Simulation summary

elementary step AlCl3* + NiCl2* → AlCl4* + NiCl* on Al/Ni-terminated NiAl(110) / harmonic transition-state theory on optB88-vdW//rev-vdW-DF2 (remark: the same calculation in rev-vdW-DF2 missed its lab check on barriers; only an estimate, as no saddle converged; further bonds break past the saddle) / log10 of the forward reaction rate per site in s⁻¹ at unit coverages and 200 °C: 7.7 / log10 of the forward reaction rate per site in s⁻¹ at unit coverages and 300 °C: 8.4 / log10 of the forward reaction rate per site in s⁻¹ at unit coverages and 400 °C: 8.9 / log10 of the backward rate constant in site⁻¹ s⁻¹ at 300 °C and unit coverages: 12.4
H-transfer step from adsorbed CH$_{2}$CHC to the Ir(211) surface, CH$_{2}$CHC* → CH$_{2}$CC* + H* / harmonic transition-state theory on rev-vdW-DF2 (remark: this method missed its lab check on barriers) / log10(k$_{f}$/s⁻¹) at 200 °C: 9.7 / log10(k$_{f}$/s⁻¹) at 300 °C: 10.3 / log10(k$_{f}$/s⁻¹) at 400 °C: 10.8 / log10 of the backward rate constant in site⁻¹ s⁻¹ at 300 °C and unit coverages: 6.0
surface reaction CH$_{2}$CCHCH(ads) + O(ads) → CHCHCCH(ads) + OH(ads) on Ru(10$\bar{1}$5) / harmonic transition-state theory on RPBE//rev-vdW-DF2 / log10 of the forward reaction rate per site in s⁻¹ at unit coverages and 200 °C: 0.2 / log10 of the forward reaction rate per site in s⁻¹ at unit coverages and 300 °C: 2.5 / log10 of the forward reaction rate per site in s⁻¹ at unit coverages and 400 °C: 4.1 / log10 of the backward rate constant in site⁻¹ s⁻¹ at 300 °C and unit coverages: 2.9
CH$_{3}$NH$_{2}$(ads) → CH$_{3}$(ads) + NH$_{2}$(ads) on Al$_{3}$Ta(110) with Al termination / harmonic transition-state theory on optB88-vdW//rev-vdW-DF2 (remark: the same calculation in rev-vdW-DF2 missed its lab check on barriers) / log10(k$_{f}$/s⁻¹) at 200 °C: -3.3 / log10(k$_{f}$/s⁻¹) at 300 °C: -0.2 / log10(k$_{f}$/s⁻¹) at 400 °C: 2.0 / log10 of the backward rate constant in site⁻¹ s⁻¹ at 300 °C and unit coverages: -9.9 / log10 of the reactive uptake coefficient per gas-surface collision at T = 300 °C: -7.7
elementary step CH$_{2}$CH* + * → CH$_{2}$* + CH* on Rh(211) / harmonic transition-state theory on RPBE//rev-vdW-DF2 / log10(k$_{f}$/s⁻¹) at 200 °C: 1.3 / log10(k$_{f}$/s⁻¹) at 300 °C: 3.3 / log10(k$_{f}$/s⁻¹) at 400 °C: 4.7 / log10 of the backward rate constant in site⁻¹ s⁻¹ at 300 °C and unit coverages: 1.7
the reaction SiH2CH3* → SiHCH3* + H* on Si-terminated TiSi(210) (axes b < c < a) / harmonic transition-state theory on r2SCAN+rVV10//rev-vdW-DF2 (remark: the same calculation in rev-vdW-DF2 missed its lab check on barriers) / log10(k$_{f}$/s⁻¹) at 200 °C: 10.6 / log10(k$_{f}$/s⁻¹) at 300 °C: 11.1 / log10(k$_{f}$/s⁻¹) at 400 °C: 11.4 / log10 of the backward rate constant in site⁻¹ s⁻¹ at 300 °C and unit coverages: 12.2
the reaction NO* → N* + O* on Ni/Si-terminated NiSi(010) (axes b < a < c) / harmonic transition-state theory on r2SCAN+rVV10//rev-vdW-DF2 (remark: the same calculation in rev-vdW-DF2 missed its lab check on barriers) / log10(k$_{f}$/s⁻¹) at 200 °C: 11.1 / log10(k$_{f}$/s⁻¹) at 300 °C: 11.5 / log10(k$_{f}$/s⁻¹) at 400 °C: 11.8 / log10 of the backward rate constant in site⁻¹ s⁻¹ at 300 °C and unit coverages: -16.9
elementary step Hf(NH)Cl$_{4}$* + H* → Hf(NH)Cl$_{3}$* + HCl* on Hf/N-terminated HfN(100) / harmonic transition-state theory on optB88-vdW//rev-vdW-DF2 (remark: the same calculation in rev-vdW-DF2 missed its lab check on barriers; the program warned about an electronic state; only an estimate, as no saddle converged; a reactant or product has no intact minimum) / log10 of the forward reaction rate per site in s⁻¹ at unit coverages and 200 °C: -17.3 / log10 of the forward reaction rate per site in s⁻¹ at unit coverages and 300 °C: -11.9 / log10 of the forward reaction rate per site in s⁻¹ at unit coverages and 400 °C: -8.1
the reaction Al(Me-amd)I2* → Al(Me-amd)I* + I* on Al-terminated θ-CuAl2(001), Me-amd: N,N'-dimethylacetamidinate / harmonic transition-state theory on RPBE//rev-vdW-DF2 / log10(k$_{f}$/s⁻¹) at 200 °C: 12.1 / log10(k$_{f}$/s⁻¹) at 300 °C: 12.1 / log10(k$_{f}$/s⁻¹) at 400 °C: 12.2 / log10 of the backward rate constant in site⁻¹ s⁻¹ at 300 °C and unit coverages: 8.4 / log10 of the reactive uptake coefficient per gas-surface collision at T = 300 °C: -9.6
the reaction N2H4* + Cl* → NH2NH* + HCl* on Mo/N-terminated β-Mo2N(001) / harmonic transition-state theory on rev-vdW-DF2 (remark: this method missed its lab check on barriers; a lower minimum lies just before the saddle; no saddle, and the path may rise further) / log10 of the forward reaction rate per site in s⁻¹ at unit coverages and 200 °C: -0.9 / log10 of the forward reaction rate per site in s⁻¹ at unit coverages and 300 °C: 1.8 / log10 of the forward reaction rate per site in s⁻¹ at unit coverages and 400 °C: 3.6
scission of chemisorbed SiCl into Cl and Si adatoms on Si-terminated Mo$_{3}$Si(110) / harmonic transition-state theory on optB88-vdW//rev-vdW-DF2 (remark: the same calculation in rev-vdW-DF2 missed its lab check on barriers) / log10(k$_{f}$/s⁻¹) at 200 °C: 9.6 / log10(k$_{f}$/s⁻¹) at 300 °C: 10.1 / log10(k$_{f}$/s⁻¹) at 400 °C: 10.5 / log10 of the backward rate constant in site⁻¹ s⁻¹ at 300 °C and unit coverages: 9.4
Ta(NH)F$_{4}$* → TaNF$_{4}$* + H* on the N-terminated ε-TaN(10$\bar{1}$1) surface / harmonic transition-state theory on RPBE//rev-vdW-DF2 / log10(k$_{f}$/s⁻¹) at 200 °C: 2.6 / log10(k$_{f}$/s⁻¹) at 300 °C: 4.5 / log10(k$_{f}$/s⁻¹) at 400 °C: 5.9 / log10 of the backward rate constant in site⁻¹ s⁻¹ at 300 °C and unit coverages: -4.7
the reaction NiCp(NO)* → Ni(cyclo[CCHCHCHCH])(NO)* + H* on Ni(111) / harmonic transition-state theory on optB88-vdW//rev-vdW-DF2 (remark: the same calculation in rev-vdW-DF2 missed its lab check on barriers) / log10(k$_{f}$/s⁻¹) at 200 °C: 5.0 / log10(k$_{f}$/s⁻¹) at 300 °C: 6.4 / log10(k$_{f}$/s⁻¹) at 400 °C: 7.4 / log10 of the reactive uptake coefficient per gas-surface collision at T = 300 °C: 0.0
CHOH* → COH* + H* step on the Si-terminated IrSi(011) slab (axes b < a < c) / harmonic transition-state theory on optB88-vdW//rev-vdW-DF2 (remark: the same calculation in rev-vdW-DF2 missed its lab check on barriers) / log10(k$_{f}$/s⁻¹) at 200 °C: 1.5 / log10(k$_{f}$/s⁻¹) at 300 °C: 3.6 / log10(k$_{f}$/s⁻¹) at 400 °C: 5.0 / log10 of the backward rate constant in site⁻¹ s⁻¹ at 300 °C and unit coverages: 4.8
the reaction Si(CH3)3(N(CH3)2)* → Si(CH3)2(N(CH3)2)* + CH3* on Mo(110) / harmonic transition-state theory on rev-vdW-DF2 (remark: this method missed its lab check on barriers) / log10(k$_{f}$/s⁻¹) at 200 °C: 6.6 / log10(k$_{f}$/s⁻¹) at 300 °C: 7.4 / log10(k$_{f}$/s⁻¹) at 400 °C: 8.0 / log10 of the backward rate constant in site⁻¹ s⁻¹ at 300 °C and unit coverages: -4.1 / log10 of the reactive uptake coefficient per gas-surface collision at T = 300 °C: -1.5
reaction CoCl* + H* → Co* + HCl* on Si-terminated CoSi2(111) precovered with 8.1 Cl per nm², 1.12 nm² cell / harmonic transition-state theory on rev-vdW-DF2 (remark: this method missed its lab check on clean surfaces' barriers; the layer rearranges into a higher form than its reference, and a lower one may exist; the surface itself rearranges; only an estimate, as no saddle converged; may be too fast, as any rise to the separated fragments isn't counted) / log10 of the forward reaction rate per site in s⁻¹ at unit coverages and 200 °C: 0.7 / log10 of the forward reaction rate per site in s⁻¹ at unit coverages and 300 °C: 2.9 / log10 of the forward reaction rate per site in s⁻¹ at unit coverages and 400 °C: 4.4
dissociation step Al(N(CH$_{3}$)$_{2}$)3Cl(ad) → Al(N(CH$_{3}$)$_{2}$)3(ad) + Cl(ad) on the Al/Co-terminated CoAl(110) slab / harmonic transition-state theory on optB88-vdW//rev-vdW-DF2 (remark: the same calculation in rev-vdW-DF2 missed its lab check on barriers) / log10(k$_{f}$/s⁻¹) at 200 °C: 8.0 / log10(k$_{f}$/s⁻¹) at 300 °C: 8.9 / log10(k$_{f}$/s⁻¹) at 400 °C: 9.6 / log10 of the backward rate constant in site⁻¹ s⁻¹ at 300 °C and unit coverages: 1.9
Langmuir–Hinshelwood step NH$_{3}$* + Cl* → NH$_{2}$* + HCl* on the Si-terminated (10$\bar{1}$1) plane of hexagonal-phase MoSi$_{2}$ / harmonic transition-state theory on r2SCAN+rVV10//rev-vdW-DF2 (remark: the same calculation in rev-vdW-DF2 missed its lab check on barriers; the barrier may be too low, as DFT didn't follow the whole path) / log10 of the forward reaction rate per site in s⁻¹ at unit coverages and 200 °C: -2.2 / log10 of the forward reaction rate per site in s⁻¹ at unit coverages and 300 °C: 0.5 / log10 of the forward reaction rate per site in s⁻¹ at unit coverages and 400 °C: 2.5 / log10 of the backward rate constant in site⁻¹ s⁻¹ at 300 °C and unit coverages: 6.2
CH$_{3}$NH$_{2}$(ads) → CH$_{2}$NH$_{2}$(ads) + H(ads) on Si-terminated tetragonal WSi$_{2}$(112) / harmonic transition-state theory on rev-vdW-DF2 (remark: this method missed its lab check on barriers) / log10(k$_{f}$/s⁻¹) at 200 °C: -2.7 / log10(k$_{f}$/s⁻¹) at 300 °C: 0.1 / log10(k$_{f}$/s⁻¹) at 400 °C: 2.1 / log10 of the backward rate constant in site⁻¹ s⁻¹ at 300 °C and unit coverages: -0.4 / log10 of the reactive uptake coefficient per gas-surface collision at T = 300 °C: -6.0
decomposition of surface-bound Ru(OH) to RuO* and H* on Ru/Si-terminated CsCl-type RuSi (110) / harmonic transition-state theory on rev-vdW-DF2 (remark: this method missed its lab check on barriers) / log10(k$_{f}$/s⁻¹) at 200 °C: -1.3 / log10(k$_{f}$/s⁻¹) at 300 °C: 1.0 / log10(k$_{f}$/s⁻¹) at 400 °C: 2.7 / log10 of the backward rate constant in site⁻¹ s⁻¹ at 300 °C and unit coverages: 5.3
reaction Ti(N(CH3)2)2(NH3)Cl2* → Ti(N(CH3)2)2(HCl)(NH2)Cl* on N/Ti-terminated TiN(100) / harmonic transition-state theory on RPBE//rev-vdW-DF2 (remark: probably too high; no saddle, and the path may rise further) / log10(k$_{f}$/s⁻¹) at 200 °C: -15.4 / log10(k$_{f}$/s⁻¹) at 300 °C: -10.2 / log10(k$_{f}$/s⁻¹) at 400 °C: -6.4 / 300 °C reverse rate constant, log10(k/s⁻¹): 0.6
splitting of IrH(PF$_{3}$)$_{2}$* into IrH(PF$_{3}$)* + PF$_{3}$* on the mixed aluminum/iridium-terminated IrAl(110) surface / harmonic transition-state theory on RPBE//rev-vdW-DF2 (remark: only an estimate, as no saddle converged) / log10(k$_{f}$/s⁻¹) at 200 °C: -0.9 / log10(k$_{f}$/s⁻¹) at 300 °C: 1.4 / log10(k$_{f}$/s⁻¹) at 400 °C: 3.1 / log10 of the backward rate constant in site⁻¹ s⁻¹ at 300 °C and unit coverages: -0.7
CHCHCHCHCH* -> CHCHCCHCH* + H* on δ-Ni$_{2}$Si(100) with Ni termination, in the b < a < c setting / harmonic transition-state theory on rev-vdW-DF2 (remark: this method missed its lab check on barriers) / log10(k$_{f}$/s⁻¹) at 200 °C: 5.1 / log10(k$_{f}$/s⁻¹) at 300 °C: 6.5 / log10(k$_{f}$/s⁻¹) at 400 °C: 7.5 / log10 of the backward rate constant in site⁻¹ s⁻¹ at 300 °C and unit coverages: 5.4
the reaction Al(CH3CH(CH2)CH3)3I* → Al(CH3CH(CH2)CH3)2I* + CH3CH(CH2)CH3* on Al-terminated Al3Ti(110) / harmonic transition-state theory on RPBE//rev-vdW-DF2 / log10(k$_{f}$/s⁻¹) at 200 °C: -1.8 / log10(k$_{f}$/s⁻¹) at 300 °C: 0.6 / log10(k$_{f}$/s⁻¹) at 400 °C: 2.2 / log10 of the backward rate constant in site⁻¹ s⁻¹ at 300 °C and unit coverages: -0.9
the reaction CH2N* → CH2* + N* on Si-terminated C49-TiSi2(021) (axes a < c < b) / harmonic transition-state theory on r2SCAN+rVV10//rev-vdW-DF2 (remark: the same calculation in rev-vdW-DF2 missed its lab check on barriers) / log10(k$_{f}$/s⁻¹) at 200 °C: 4.0 / log10(k$_{f}$/s⁻¹) at 300 °C: 5.6 / log10(k$_{f}$/s⁻¹) at 400 °C: 6.8 / log10 of the backward rate constant in site⁻¹ s⁻¹ at 300 °C and unit coverages: -1.5
surface reaction AlH(CH$_{3}$)Cl_ads → Al(CH$_{3}$)Cl_ads + H_ads on Al$_{3}$Sc(111), Al/Sc termination / harmonic transition-state theory on r2SCAN+rVV10//rev-vdW-DF2 (remark: the same calculation in rev-vdW-DF2 missed its lab check on barriers) / log10(k$_{f}$/s⁻¹) at 200 °C: 13.0 / log10(k$_{f}$/s⁻¹) at 300 °C: 13.1 / log10(k$_{f}$/s⁻¹) at 400 °C: 13.0 / log10 of the backward rate constant in site⁻¹ s⁻¹ at 300 °C and unit coverages: 9.0 / log10 of the reactive uptake coefficient per gas-surface collision at T = 300 °C: 0.0
reaction C2H4* → CH2CH* + H* on Si-terminated ZrSi2(021) (axes c < a < b) / harmonic transition-state theory on rev-vdW-DF2 (remark: this method missed its lab check on barriers; the barrier may be too low, as DFT didn't follow the whole path) / log10(k$_{f}$/s⁻¹) at 200 °C: 4.9 / log10(k$_{f}$/s⁻¹) at 300 °C: 6.3 / log10(k$_{f}$/s⁻¹) at 400 °C: 7.3 / log10 of the backward rate constant in site⁻¹ s⁻¹ at 300 °C and unit coverages: 2.6 / log10 of the reactive uptake coefficient per gas-surface collision at T = 300 °C: -0.3
formation of HI* and OH* from H$_{2}$O* and I* on Al-terminated γ-TiAl(110) / harmonic transition-state theory on optB88-vdW//rev-vdW-DF2 (remark: the same calculation in rev-vdW-DF2 missed its lab check on barriers; a lower minimum lies just before the saddle) / log10 of the forward reaction rate per site in s⁻¹ at unit coverages and 200 °C: 7.1 / log10 of the forward reaction rate per site in s⁻¹ at unit coverages and 300 °C: 7.8 / log10 of the forward reaction rate per site in s⁻¹ at unit coverages and 400 °C: 8.4
SiHI$_{3}$_ads → SiI$_{3}$_ads + H_ads on silicon-terminated NbSi$_{2}$(10$\bar{1}$2) / harmonic transition-state theory on RPBE//rev-vdW-DF2 (remark: an adsorbate has partly split; the path may rise further; only an estimate, as no saddle converged) / log10(k$_{f}$/s⁻¹) at 200 °C: 10.2 / log10(k$_{f}$/s⁻¹) at 300 °C: 10.6 / log10(k$_{f}$/s⁻¹) at 400 °C: 10.9
elementary step Al(CH3)2* + RuCl2(CO)3* → Al(CH3)2Cl* + RuCl(CO)3* on Al-terminated RuAl(100) / harmonic transition-state theory on optB88-vdW//rev-vdW-DF2 (remark: the same calculation in rev-vdW-DF2 missed its lab check on barriers; close to its periodic image, so may depend on the cell's size; no saddle, as the path falls straight to the products) / log10 of the forward reaction rate per site in s⁻¹ at unit coverages and 200 °C: 13.0 / log10 of the forward reaction rate per site in s⁻¹ at unit coverages and 300 °C: 13.1 / log10 of the forward reaction rate per site in s⁻¹ at unit coverages and 400 °C: 13.1 / log10 of the backward rate constant in site⁻¹ s⁻¹ at 300 °C and unit coverages: 4.2
SiH$_{2}$Cl$_{2}$_ads → SiHCl$_{2}$_ads + H_ads on silicon-terminated Mo$_{5}$Si$_{3}$(110) / harmonic transition-state theory on rev-vdW-DF2 (remark: this method missed its lab check on barriers; the barrier may be too low, as DFT didn't follow the whole path; it probably has a faster way to split) / log10(k$_{f}$/s⁻¹) at 200 °C: 12.4 / log10(k$_{f}$/s⁻¹) at 300 °C: 12.4 / log10(k$_{f}$/s⁻¹) at 400 °C: 12.4 / log10 of the backward rate constant in site⁻¹ s⁻¹ at 300 °C and unit coverages: 6.0 / log10 of the reactive uptake coefficient per gas-surface collision at T = 300 °C: 0.0